DFT results

GFN1-xTB (tight binding) gives a neutral missing Ge atom (next to 2 C) in monoclinic Ge2C (space group No. 4) (24-atom cell) an average DOS within approximately ±0.4 eV of the Fermi level of 0.241 states/eV per atom.
r2SCAN+SOC predicts that a neutral missing Ca atom in tetragonal Al3Pt4MgCa2 (space group No. 115) (40-atom cell) has an average DOS within approximately ±0.4 eV of the Fermi level of 0.362 states/eV per atom.
DFT-LDA predicts that a Pt atom occupying an Au lattice site in rhombohedral Sn6AuCo (space group No. 148) (1 in 4) has an average DOS within approximately ±0.4 eV of the Fermi level of 0.581 states/eV per atom.
M06-SX gives a Li atom occupying a Hf lattice site in B1 HfN (12.5% Li) an average DOS within approximately ±0.4 eV of the Fermi level of 0.166 states/eV per atom.
DFT (PBEsol) gives an In atom occupying a Sn lattice site (site 2 of 5) in monoclinic Sn5Ge7 (space group No. 8) (1 in 10) an average DOS within approximately ±0.4 eV of the Fermi level of 0.156 states/eV per atom.
vdW-DF3-opt2 gives V substituting for Nb (next to 4 C and 1 N) in Zr2Nb2CN (space group P4mm) (1 in 8) an average DOS within approximately ±0.4 eV of the Fermi level of 0.772 states/eV per atom.
OFR2 predicts that trigonal In3CuPd2La3 (space group No. 157) has an average DOS within approximately ±0.4 eV of the Fermi level of 0.612 states/eV per atom.
r2SCAN-L gives a neutral Ca vacancy in Ca2RhAl3 (space group P63/mmc) (36-atom cell) an average DOS within approximately ±0.4 eV of the Fermi level of 0.521 states/eV per atom.
optB88-vdW predicts that Bi substituting for Sb (5-fold site) in Sr2MgPd4Sb3 (space group P-4m2) (6.67% Bi) has an average DOS within approximately ±0.4 eV of the Fermi level of 0.446 states/eV per atom.
N12 gives trigonal Ga2Cu2ScMg (space group No. 164) an average DOS within approximately ±0.4 eV of the Fermi level of 0.444 states/eV per atom.
DFT (PBEsol) gives monoclinic Al4AgTi3 (space group No. 10) an average DOS within approximately ±0.4 eV of the Fermi level of 0.729 states/eV per atom.
HSE12 gives YCu3Al2 (space group P6/mmm) an average DOS within approximately ±0.4 eV of the Fermi level of 0.329 states/eV per atom.
DFT (PBEsol) predicts that monoclinic Cu5Ni2Co (space group No. 6) has an average DOS within approximately ±0.4 eV of the Fermi level of 0.829 states/eV per atom, a spin polarization near the Fermi level of -45.82 % and a largest local spin magnetic moment μ_spin of 1.630 μ_B.
r2SCAN+SOC gives Y9ZrIn6 (space group P1) (far pair) an average DOS within approximately ±0.4 eV of the Fermi level of 0.850 states/eV per atom.
r2SCAN meta-GGA gives a neutral missing Sc atom in tetragonal Pd2Pt5Sc (space group No. 139) (32-atom cell) an average DOS within approximately ±0.4 eV of the Fermi level of 0.938 states/eV per atom.
LDA+U+SOC predicts that a La atom occupying a Gd lattice site in cubic Laves phase Ni2Gd (1 in 8) has an average DOS within approximately ±0.4 eV of the Fermi level of 0.628 states/eV per atom, a total magnetization of the cell of 49.47 μ_B, a largest local spin magnetic moment μ_spin of 6.905 μ_B and a maximum absolute site-resolved orbital moment m_orb of 0.009 μ_B.
HSE06 hybrid DFT gives a Mn atom occupying a Fe lattice site in tetragonal Pd6FeW (space group No. 123) (1 in 4) (remark: doubtful: the cells may be in different spin or electronic states, so their differences needn't come from the stated change) an average DOS within approximately ±0.4 eV of the Fermi level of 0.277 states/eV per atom and a spin polarization near the Fermi level of 18.54 %.
r2SCAN meta-GGA predicts that neutral antisite C on the N sublattice (site 3 of 3) in trigonal V2Ti4C3N3 (space group No. 156) (48-atom cell) has an average DOS within approximately ±0.4 eV of the Fermi level of 0.417 states/eV per atom.
HISS gives trigonal Al2In2N3P (space group No. 156) an average DOS within approximately ±0.4 eV of the Fermi level of 0.082 states/eV per atom.
r2SCAN meta-GGA predicts that A15 IrV3 has an average DOS within approximately ±0.4 eV of the Fermi level of 0.709 states/eV per atom.
HSE03 gives rhombohedral Ti4BaS8 (space group No. 166) an average DOS within approximately ±0.4 eV of the Fermi level of 0.435 states/eV per atom.
HSE06 hybrid DFT predicts that tetragonal Rh2PdS4 (space group No. 141) has an average DOS within approximately ±0.4 eV of the Fermi level of 0.455 states/eV per atom.
mBEEF predicts that Pd substituting for Pt in Zr3Pt2AuAl3 (space group P31m) (1 in 6) has an average DOS within approximately ±0.4 eV of the Fermi level of 0.508 states/eV per atom.
HSE06 hybrid DFT predicts that orthorhombic TaZrCrC3 (space group No. 44) has an average DOS within approximately ±0.4 eV of the Fermi level of 0.130 states/eV per atom, a spin polarization near the Fermi level of 19.99 % and a largest local spin magnetic moment μ_spin of 2.593 μ_B.
DFT-LDA predicts that CaLa2Cu4Si4 (space group Immm) has an average DOS within approximately ±0.4 eV of the Fermi level of 0.436 states/eV per atom.
r2SCAN meta-GGA predicts that Ag substituting for Ru in Ru2B3 (space group P63/mmc) (1 in 16) has an average DOS within approximately ±0.4 eV of the Fermi level of 0.216 states/eV per atom.
r2SCAN+SOC predicts that triclinic TaZr5Hf2ON7 (space group No. 1) (far pair) has an average DOS within approximately ±0.4 eV of the Fermi level of 0.304 states/eV per atom.
DFT (PBEsol) gives a Ta atom occupying a Zr lattice site (site 2 of 3) in trigonal Zr2S3 (space group No. 163) (1 in 16) an average DOS within approximately ±0.4 eV of the Fermi level of 0.430 states/eV per atom.
rev-vdW-DF2 predicts that a neutral Ga interstitial in Sr2Au4Ga3Al (space group P-4m2) (30-atom cell) has an average DOS within approximately ±0.4 eV of the Fermi level of 0.401 states/eV per atom.
HSE06 hybrid DFT predicts that a neutral N-on-Ge antisite in Zr3GeN2 (space group P63/mmc) (36-atom cell) has an average DOS within approximately ±0.4 eV of the Fermi level of 0.316 states/eV per atom.
HSE06 hybrid DFT predicts that a neutral Cu-on-Co antisite in CoNi4Cu3 (space group P2/m) (32-atom cell) has an average DOS within approximately ±0.4 eV of the Fermi level of 0.252 states/eV per atom, a spin polarization near the Fermi level of -16.45 %, a total magnetization of the cell of 18.99 μ_B and a largest local spin magnetic moment μ_spin of 2.282 μ_B.
DFT (PBEsol) gives a Cl atom occupying an O lattice site in hexagonal La5Si3O (space group No. 193) (1 in 4) an average DOS within approximately ±0.4 eV of the Fermi level of 0.742 states/eV per atom.